Simulation summary

We ran r2SCAN+rVV10 shifted to the HSE06 gap on C₁₀H₁₈N₂O₆ in P2₁ and found that its direct absorption edge (α = 1 μm⁻¹) is 4.87 eV, its calculated E_onset − E_g is 0.53 eV, its direct absorption edge (α = 10 μm⁻¹) is 5.35 eV, its α_dir(589 nm) is 0.00 per μm and its photovoltaic efficiency limit of a 0.5 μm film from direct optical transitions is 0.0 %.
We ran r2SCAN shifted to the HSE06 gap on TlSrO2Cl in P21/m and found that its direct absorption edge (α = 1 μm⁻¹) is 3.89 eV, its calculated E_onset − E_g is 0.50 eV, its direct absorption edge (α = 10 μm⁻¹) is 4.28 eV, its α_dir(589 nm) is 0.00 per μm and its photovoltaic efficiency limit of a 0.5 μm film from direct optical transitions is 0.1 %.
We ran r2SCAN+U shifted to the HSE06 gap on BaCo(CO₃)₂ in P-1 and found that its direct absorption edge (α = 1 μm⁻¹) is 4.92 eV, its calculated E_onset − E_g is 0.14 eV, its direct absorption edge (α = 10 μm⁻¹) is 6.60 eV, its α_dir(589 nm) is 0.00 per μm and its photovoltaic efficiency limit of a 0.5 μm film from direct optical transitions is 0.0 %.
We ran r2SCAN+rVV10 shifted to the HSE06 gap on C18H14Cl4N2O6 in P-1 and found that its direct absorption edge (α = 1 μm⁻¹) is 3.16 eV, its calculated E_onset − E_g is 0.10 eV, its direct absorption edge (α = 10 μm⁻¹) is 4.54 eV, its α_dir(589 nm) is 0.00 per μm and its photovoltaic efficiency limit of a 0.5 μm film from direct optical transitions is 1.3 %.
We ran r2SCAN+U shifted to the HSE06 gap on MgFeAlO₄ in P4₁22 and found that its direct absorption edge (α = 1 μm⁻¹) is 3.70 eV, its calculated E_onset − E_g is 0.31 eV, its direct absorption edge (α = 10 μm⁻¹) is 4.43 eV, its α_dir(589 nm) is 0.00 per μm and its photovoltaic efficiency limit of a 0.5 μm film from direct optical transitions is 0.7 %.
When Mg₂AsPO₇ in Cm is calculated with r2SCAN shifted to the HSE06 gap, the direct absorption edge (α = 1 μm⁻¹) is 6.48 eV, the calculated E_onset − E_g is 0.25 eV, the direct absorption edge (α = 10 μm⁻¹) is 7.51 eV, the α_dir(589 nm) is 0.00 per μm and the photovoltaic efficiency limit of a 0.5 μm film from direct optical transitions is 0.0 %.
When Ag2FeScO4 in P-3m1 is calculated with r2SCAN+U shifted to the HSE06 gap, the direct absorption edge (α = 1 μm⁻¹) is 2.79 eV, the calculated E_onset − E_g is 0.00 eV, the direct absorption edge (α = 10 μm⁻¹) is 3.58 eV, the α_dir(589 nm) is 0.00 per μm and the photovoltaic efficiency limit of a 0.5 μm film from direct optical transitions is 7.2 %.
We ran r2SCAN+U shifted to the HSE06 gap on CaMg₆NiO₈ in P4/mmm and found that its direct absorption edge (α = 1 μm⁻¹) is 5.23 eV, its calculated E_onset − E_g is 0.18 eV, its direct absorption edge (α = 10 μm⁻¹) is 5.24 eV, its α_dir(589 nm) is 0.00 per μm and its photovoltaic efficiency limit of a 0.5 μm film from direct optical transitions is 0.0 %.
We ran r2SCAN shifted to the HSE06 gap on SrGeV₂O₈ in P-3 and found that its direct absorption edge (α = 1 μm⁻¹) is 4.94 eV, its calculated E_onset − E_g is 0.13 eV, its direct absorption edge (α = 10 μm⁻¹) is 5.17 eV, its α_dir(589 nm) is 0.00 per μm and its photovoltaic efficiency limit of a 0.5 μm film from direct optical transitions is 0.0 %.
When Rb₂Cu(H₂P₂O₇)₂·2H₂O in P-1 is calculated with r2SCAN shifted to the HSE06 gap, the direct absorption edge (α = 1 μm⁻¹) is 6.29 eV, the calculated E_onset − E_g is 1.72 eV, the direct absorption edge (α = 10 μm⁻¹) is 7.00 eV, the α_dir(589 nm) is 0.00 per μm and the photovoltaic efficiency limit of a 0.5 μm film from direct optical transitions is 0.0 %.
When C₁₂H₁₂Br₆N₆Re in P-1 is calculated with r2SCAN+rVV10 shifted to the HSE06 gap, the direct absorption edge (α = 1 μm⁻¹) is 3.12 eV, the calculated E_onset − E_g is 0.14 eV, the direct absorption edge (α = 10 μm⁻¹) is 3.94 eV, the α_dir(589 nm) is 0.00 per μm and the photovoltaic efficiency limit of a 0.5 μm film from direct optical transitions is 2.2 %.
We ran r2SCAN shifted to the HSE06 gap on SrLaZnRuO₆ in Pc and found that its direct absorption edge (α = 1 μm⁻¹) is 2.82 eV, its calculated E_onset − E_g is 0.06 eV, its direct absorption edge (α = 10 μm⁻¹) is 2.97 eV, its α_dir(589 nm) is 0.00 per μm and its photovoltaic efficiency limit of a 0.5 μm film from direct optical transitions is 6.7 %.
When Sc2(HPO3)3 in P63/m is calculated with r2SCAN shifted to the HSE06 gap, the direct absorption edge (α = 1 μm⁻¹) is 6.82 eV, the calculated E_onset − E_g is 0.05 eV, the direct absorption edge (α = 10 μm⁻¹) is 7.33 eV, the α_dir(589 nm) is 0.00 per μm and the photovoltaic efficiency limit of a 0.5 μm film from direct optical transitions is 0.0 %.
We ran r2SCAN shifted to the HSE06 gap on BaCu(PO₄)F in P2₁2₁2₁ and found that its direct absorption edge (α = 1 μm⁻¹) is 3.99 eV, its calculated E_onset − E_g is 0.03 eV, its direct absorption edge (α = 10 μm⁻¹) is 5.16 eV, its α_dir(589 nm) is 0.00 per μm and its photovoltaic efficiency limit of a 0.5 μm film from direct optical transitions is 0.0 %.
We ran r2SCAN+rVV10 shifted to the HSE06 gap on C₂H₆O₂N₄ in P2₁/c and found that its direct absorption edge (α = 1 μm⁻¹) is 4.68 eV, its calculated E_onset − E_g is 0.14 eV, its direct absorption edge (α = 10 μm⁻¹) is 5.47 eV, its α_dir(589 nm) is 0.00 per μm and its photovoltaic efficiency limit of a 0.5 μm film from direct optical transitions is 0.0 %.
When RbLiBi₂Mo₄O₁₆ in C2/c is calculated with r2SCAN shifted to the HSE06 gap + SOC, the direct absorption edge (α = 1 μm⁻¹) is 3.73 eV, the calculated E_onset − E_g is 0.01 eV, the direct absorption edge (α = 10 μm⁻¹) is 3.78 eV, the α_dir(589 nm) is 0.00 per μm and the photovoltaic efficiency limit of a 0.5 μm film from direct optical transitions is 0.5 %.
When Rb₃BiCl₆ in P2₁/c is calculated with r2SCAN+rVV10 shifted to the HSE06 gap, the direct absorption edge (α = 1 μm⁻¹) is 5.15 eV, the calculated E_onset − E_g is 0.04 eV, the direct absorption edge (α = 10 μm⁻¹) is 5.23 eV, the α_dir(589 nm) is 0.00 per μm and the photovoltaic efficiency limit of a 0.5 μm film from direct optical transitions is 0.0 %.
When BaPdUO6 in P-31c is calculated with r2SCAN shifted to the HSE06 gap, the direct absorption edge (α = 1 μm⁻¹) is 2.99 eV, the calculated E_onset − E_g is 0.02 eV, the direct absorption edge (α = 10 μm⁻¹) is 3.94 eV, the α_dir(589 nm) is 0.00 per μm and the photovoltaic efficiency limit of a 0.5 μm film from direct optical transitions is 4.6 %.
When Sr₂La₆Cu₃TiO₁₆ in Cmmm is calculated with r2SCAN shifted to the HSE06 gap, the direct absorption edge (α = 1 μm⁻¹) is 3.65 eV, the calculated E_onset − E_g is 0.30 eV, the direct absorption edge (α = 10 μm⁻¹) is 3.89 eV, the α_dir(589 nm) is 0.00 per μm and the photovoltaic efficiency limit of a 0.5 μm film from direct optical transitions is 0.7 %.
We ran r2SCAN+U shifted to the HSE06 gap on tetragonal perovskite potassium trifluorochromate(II) and found that its direct absorption edge (α = 1 μm⁻¹) is 3.53 eV, its calculated E_onset − E_g is 0.03 eV, its direct absorption edge (α = 10 μm⁻¹) is 3.62 eV, its α_dir(589 nm) is 0.00 per μm and its photovoltaic efficiency limit of a 0.5 μm film from direct optical transitions is 1.1 %.
When CmBr₂F in R3m is calculated with r2SCAN+rVV10 shifted to the HSE06 gap, the direct absorption edge (α = 1 μm⁻¹) is 4.93 eV, the calculated E_onset − E_g is 0.21 eV, the direct absorption edge (α = 10 μm⁻¹) is 5.14 eV, the α_dir(589 nm) is 0.00 per μm and the photovoltaic efficiency limit of a 0.5 μm film from direct optical transitions is 0.0 %.
We ran r2SCAN+rVV10 shifted to the HSE06 gap on K₃H₂Br₃ in C2/m and found that its direct absorption edge (α = 1 μm⁻¹) is 6.01 eV, its calculated E_onset − E_g is 0.03 eV, its direct absorption edge (α = 10 μm⁻¹) is 6.27 eV, its α_dir(589 nm) is 0.00 per μm and its photovoltaic efficiency limit of a 0.5 μm film from direct optical transitions is 0.0 %.
When Ca₃Pb(CO₃)₄ in R32 is calculated with r2SCAN shifted to the HSE06 gap + SOC, the direct absorption edge (α = 1 μm⁻¹) is 4.96 eV, the calculated E_onset − E_g is 0.02 eV, the direct absorption edge (α = 10 μm⁻¹) is 5.07 eV, the α_dir(589 nm) is 0.00 per μm and the photovoltaic efficiency limit of a 0.5 μm film from direct optical transitions is 0.0 %.
We ran r2SCAN+rVV10 shifted to the HSE06 gap on Rb₃K₂InCl₆ in C2/m and found that its direct absorption edge (α = 1 μm⁻¹) is 4.38 eV, its calculated E_onset − E_g is 0.13 eV, its direct absorption edge (α = 10 μm⁻¹) is 4.73 eV, its α_dir(589 nm) is 0.00 per μm and its photovoltaic efficiency limit of a 0.5 μm film from direct optical transitions is 0.0 %.